{"compound": "orthorhombic La3RuTe", "space_group": "Pnma", "method": "r2SCAN+rVV10", "total DOS at the Fermi energy calculated with SOC [per eV per atom]": 0.81}
{"compound": "hexagonal CaIr3Sn2", "space_group": "P6/mmm", "method": "DFT (r2SCAN)", "total DOS at the Fermi energy calculated with SOC [per eV per atom]": 0.45}
{"compound": "tetragonal MgHfZr2N", "space_group": "P4/mmm", "method": "DFT (r2SCAN)", "total DOS at the Fermi energy calculated with SOC [per eV per atom]": 0.55, "spin-orbit-corrected cohesive energy E_coh [eV/atom]": 5.51}
{"compound": "hexagonal TiAuIn", "space_group": "P63/mmc", "method": "DFT (r2SCAN)", "total DOS at the Fermi energy calculated with SOC [per eV per atom]": 0.42}
{"compound": "tetragonal CoPt5", "space_group": "P4/mmm", "method": "DFT (r2SCAN)", "total DOS at the Fermi energy calculated with SOC [per eV per atom]": 1.14, "spin-orbit-corrected cohesive energy E_coh [eV/atom]": 5.12}
{"compound": "tetragonal Hf2Zn2Al", "space_group": "P4/mbm", "method": "DFT (r2SCAN)", "total DOS at the Fermi energy calculated with SOC [per eV per atom]": 0.46, "spin-orbit-corrected cohesive energy E_coh [eV/atom]": 4.05}
{"compound": "LaSb3", "space_group": "C2/m", "method": "r2SCAN+rVV10", "total DOS at the Fermi energy calculated with SOC [per eV per atom]": 0.36}
{"compound": "tetragonal PdPtAgZn", "space_group": "P4mm", "method": "DFT (r2SCAN)", "total DOS at the Fermi energy calculated with SOC [per eV per atom]": 0.28}
{"compound": "trigonal Nb3Te2Se4", "space_group": "P3m1", "method": "r2SCAN+rVV10", "total DOS at the Fermi energy calculated with SOC [per eV per atom]": 0.45}
{"compound": "tetragonal Ba2Au3Zn4Ge", "space_group": "P-4m2", "method": "DFT (r2SCAN)", "total DOS at the Fermi energy calculated with SOC [per eV per atom]": 0.42}
{"compound": "NiRuTeO6", "space_group": "P-31c", "method": "r2SCAN+U", "total DOS at the Fermi energy calculated with SOC [per eV per atom]": 0.12}
{"compound": "monoclinic Sc2Pt3Zn2", "space_group": "C2/m", "method": "DFT (r2SCAN)", "total DOS at the Fermi energy calculated with SOC [per eV per atom]": 0.40, "spin-orbit-corrected cohesive energy E_coh [eV/atom]": 4.73}